[GFN1-xTB (tight binding)] ordered BiTe0.5Se0.5 in No. 156: GH = 22.68 GPa, polycrystalline Young's modulus (Hill) = 61.69 GPa, elastic stiffness constant C11 = 112.9 GPa, elastic stiffness constant C12 = 42.49 GPa, elastic stiffness constant C13 = 65.52 GPa, elastic stiffness constant C33 = 87.92 GPa
[PET-OMat-S+D3(BJ) (machine-learned potential)] ScInAlN3 in No. 12: GH = 128.7 GPa, polycrystalline Young's modulus (Hill) = 320.1 GPa, νH = 0.244, longitudinal acoustic velocity (polycrystalline average) = 8.006 km s⁻¹, shear sound speed (polycrystalline) = 4.661 km s⁻¹, Debye temperature from elastic constants = 698.9 K
[SevenNet-0 (machine-learned potential)] Ca3HgCu2O6 in No. 10: GH = 41.92 GPa, polycrystalline Young's modulus (Hill) = 110.8 GPa
[DFT (LDA)] cubic RbPbI3 in No. 221: GH = 8.11 GPa, polycrystalline Young's modulus (Hill) = 21.54 GPa, elastic stiffness constant C11 = 52.40 GPa, elastic stiffness constant C12 = 5.03 GPa, elastic stiffness constant C44 = 3.17 GPa
[SevenNet-0 (machine-learned potential)] ordered NbAs0.5P0.5 in No. 44: GH = 57.35 GPa, polycrystalline Young's modulus (Hill) = 153.4 GPa
[PET-OMAD-S (machine-learned potential)] SrMgTe4 in P21/c: GH = 11.55 GPa, polycrystalline Young's modulus (Hill) = 31.04 GPa
[PET-OMat-S (machine-learned potential)] WNbC in No. 156: GH = 120.7 GPa, polycrystalline Young's modulus (Hill) = 312.0 GPa, elastic stiffness constant C11 = 435.2 GPa, elastic stiffness constant C12 = 130.6 GPa, elastic stiffness constant C13 = 173.3 GPa, elastic stiffness constant C33 = 436.2 GPa
[rev-vdW-DF2] α-BeCl2 in No. 72: GH = 8.04 GPa, polycrystalline Young's modulus (Hill) = 20.07 GPa, νH = 0.247
[DFT-PBE] ZrPtSi in No. 216: GH = 63.00 GPa, polycrystalline Young's modulus (Hill) = 166.4 GPa, elastic stiffness constant C11 = 219.8 GPa, elastic stiffness constant C12 = 122.2 GPa, elastic stiffness constant C44 = 74.73 GPa
[SevenNet-l3i5 (machine-learned potential)] PbSiGe2 in No. 115, lattice parameters set to SnSiGe2 values: GH = 19.86 GPa, polycrystalline Young's modulus (Hill) = 55.15 GPa, elastic stiffness constant C11 = 113.8 GPa, elastic stiffness constant C12 = 66.41 GPa, elastic stiffness constant C13 = 71.01 GPa, elastic stiffness constant C33 = 97.11 GPa
[PET-OMat-S (machine-learned potential)] ordered In0.5Sc0.5N in No. 156: GH = 50.07 GPa, polycrystalline Young's modulus (Hill) = 132.9 GPa, elastic stiffness constant C11 = 211.3 GPa, elastic stiffness constant C12 = 105.4 GPa, elastic stiffness constant C13 = 90.92 GPa, elastic stiffness constant C33 = 166.7 GPa
[SevenNet-0 (machine-learned potential)] EuPbTe2 in No. 166: GH = 19.82 GPa, polycrystalline Young's modulus (Hill) = 49.48 GPa, elastic stiffness constant C11 = 58.51 GPa, elastic stiffness constant C12 = 16.31 GPa, elastic stiffness constant C13 = 23.66 GPa, elastic stiffness constant C33 = 50.66 GPa